Simulation summary

We ran HSE on Co₄Fe₄Si₃Ge [Pm, #6] and found that its total magnetic moment per atom is 1.39 μ_B/atom.
When Ta₃Li₂N₅ [C2/m, #12] is calculated with GGA-PBEsol, the DOS within ~0.4 eV of E_F is 0.177 states/eV per atom.
We ran PET-MAD-S 1.6 (machine-learned potential) on InCs₂Br₅ [P4/mmm, #123] and found that its bulk modulus is 12 GPa.
When ZnSrO₂(100) surface [Pnma, #62] (film thickness 8.7 Å) is calculated with HSE (remark: doubtful: the cells may differ in a second way, such as a distortion that only some of them made, so their differences needn't come from the stated change), the electron affinity (EA) is 3.27 eV.
When RuKO₃(101̄1) surface [R3̄m, #166] (film thickness 4.5 Å) is calculated with GGA-PBEsol, the DOS within ~0.2 eV of E_F is 0.780 states/eV per atom.
We ran GGA-PBEsol on Nb₂Ru₂C₃ [P1̄, #2] and found that its cell volume per atom is 11.7 Å^3/atom.
When SC16 GaAs(001) surface (film thickness 3.5 Å) is calculated with HSE, the ionization potential (IP) is 5.91 eV. In experiments on GaAs (F-43m), the ionisation energy is 5.4 eV ((001) face, c(2x8) reconstruction, corrected value, ultraviolet photoemission).
We ran GGA-PBEsol on Sc₈C₄N [R3̄m, #166] and found that its bulk modulus is 110 GPa.
We ran r²SCAN on magnesium substituting for zirconium (next to 12 Zn and 4 Zr) in Zn₈Zr₃Sc [P3m1, #156] (1 in every 9 substituted) and found that its length of lattice vector a is 5.215 angstrom, its unit cell dimension c is 8.376 angstrom, its ⟨d⟩ from the doped site to its 16 NNs is 3.076 angstrom and its volume change per atom is -0.247 %.
We ran HISS on a neutral yttrium vacancy (11-fold site) in NiY₆Sb₂ [P6̄2m, #189] (27 atoms per supercell) and found that its DOS within ~0.4 eV of E_F is 0.490 states/eV per atom, its spin polarisation of the electronic states near the Fermi level is 22.97 % and its maximum local spin moment is 0.464 Bohr magnetons.
When CuNaF₃(100) surface [Pnma, #62] (film thickness 11.1 Å) is calculated with r²SCAN (remark: doubtful: two programs disagree under PBEsol), the maximum local spin moment is 0.783 Bohr magnetons.
When InPt₂Mg(100) surface [I4/mmm, #139] (film thickness 6.2 Å) is calculated with r²SCAN, the surface formation energy is 1.29 J/m².
We ran GGA-PBEsol on a (100) film of NiAgZn4 (about 13 Å thick ({001} on the underlying tetragonal axes), with Li for the outermost Zn) and found that its work function φ is 2.95 eV.
We ran EAM (force field) on Pt3Au2Cu4 [C2/m] and found that its lowest Γ-point phonon frequency excluding acoustic modes (imaginary reported as negative) is 60.28 1/cm.
We ran PET-OMat-S (machine-learned potential) on MnFe4Ni2Ga [Amm2] and found that its Voigt–Reuss–Hill shear modulus is 60.65 GPa, its polycrystalline Young's modulus (Hill) is 163.5 GPa, its max. Γ phonon freq. (computed cell) is 272.0 1/cm, its ΔE_mix vs. P6̄m2 MnFe₆Ga and P6̄m2 MnNi₆Ga is 5.492 meV atom⁻¹, its Poisson's ratio (Voigt–Reuss–Hill average) is 0.348 and its v_L (polycrystal) is 5.587 km s⁻¹.
We ran HSE on WNb [P4/nmm, #129] (remark: doubtful: it includes the strain energy of another functional's geometry) and found that its formation energy from the elements is -0.05 eV/atom.
We ran GGA-PBEsol on InAl3P3As [Pm] and found that its hole effective mass m_h* harmonically averaged over directions is 0.357 m_0, its Voigt–Reuss–Hill shear modulus is 39.08 GPa, its polycrystalline Young's modulus (Hill) is 100.4 GPa, its Poisson's ratio (Voigt–Reuss–Hill average) is 0.285, its Vickers hardness predicted by an empirical model is 5.901 GPa and its v_L (polycrystal) is 6.179 km s⁻¹.
When neutral antisite sulfur on the selenium sublattice (site 1 of 2) in Zn₅CdS₄Se₂ [Pm, #6] (24 atoms per supercell) is calculated with r²SCAN, the mean radial shift ⟨Δr⟩ of the defect's first neighbours (negative if inward) is -0.075 angstrom and the largest host-atom relaxation distance is 0.096 angstrom.
When Mo2Zn [P-3m1] is calculated with r2SCAN+D3(BJ), the formation energy from the elements is 0.06 eV/atom.
When a neutral nitrogen vacancy (site 2 of 3) in Mo₄WN₅ [P6̄m2, #187] (vs. pure elements, 40 atoms/cell) is calculated with HSE (remark: doubtful: it includes the strain energy of another functional's geometry), the E_form is -0.37 eV.
When Ag₁₃Sc₁₃S₂O₂₄ [R3̄, #148] (middle dopant pair) is calculated with r2SCAN+SOC (remark: doubtful: it includes the strain energy of another functional's geometry), the defect–defect interaction energy (negative if attractive) is 1.730 eV.
We ran rev-vdW-DF2 on La₂GeBr₂ [C2/m, #12] and found that its bulk modulus is 25 GPa.
We ran r²SCAN on neutral antisite aluminum on the silicon sublattice in Al₃Ti₃Si₂C₄ [P3̄m1, #164] (48 atoms per supercell) (remark: doubtful: the cells may differ in a second way, such as a distortion that only some of them made, so their differences needn't come from the stated change) and found that its largest host-atom relaxation distance is 0.195 angstrom.
When tellurium substituting for chlorine in CsO₃Cl [R3m, #160] (1 in every 7 substituted) is calculated with r²SCAN, the length of lattice vector a is 6.453 angstrom, the unit cell dimension c is 8.217 angstrom, the ⟨d⟩ from the doped site to its 3 NNs is 1.839 angstrom and the volume change per atom is 1.699 %.
We ran GGA-PBEsol on ScLa₂Te₂S₂(100) surface [I4/mmm, #139] (film thickness 7.2 Å) and found that its work function φ is 3.21 eV.
When gold substituting for magnesium (site 2 of 5) in MnMg₁₅ [P6̄m2, #187] (1 in every 30 substituted) is calculated with r²SCAN, the DOS within ~0.4 eV of E_F is 0.391 states/eV per atom, the spin polarisation of the electronic states near the Fermi level is -10.81 % and the maximum local spin moment is 4.372 Bohr magnetons.
We ran r²SCAN on the (10-11) surface of MnSn [P6/mmm] (10.6 Å film) and found that its work function φ is 4.36 eV.
We ran GGA-PBEsol on Zr substituting for Ru in L12 NbRu3 [Pm-3m] (1 in 24) (remark: doubtful) and found that its substitution energy E_sub is 0.25 eV.
When Au₆Pd₂Cr(010) surface [C2/m, #12] (film thickness 6.0 Å) is calculated with GGA-PBEsol (remark: not the ground state), the total magnetic moment per atom is 0.48 μ_B/atom.
When Re substituting for Zr in Zr3O [P6322] (1 in 18) is calculated with TM, the DOS within ~0.4 eV of E_F is 0.661 states/eV per atom.
When scandium substituting for niobium in A15 AuNb₃ (1 in every 24 substituted) is calculated with HSE, the substitution energy E_sub is -0.64 eV.
We ran r²SCAN on bismuth substituting for germanium (next to 8 Pd and 1 Zr) in Pd₃ZrGe₂ [Pmc2₁, #26] (1 in every 8 substituted) and found that its substitution energy E_sub is 0.83 eV.